Computed values

r2SCAN run on orthorhombic CaMgPt2Ga4 (Amm2, No. 38) finished: interband ε2 (0.5 eV) = 71, interband ε2 (0.75 eV) = 41, interband ε2 (1 eV) = 29, interband ε2 (1.25 eV) = 29, interband ε2 (1.5 eV) = 22, interband ε2 (2 eV) = 17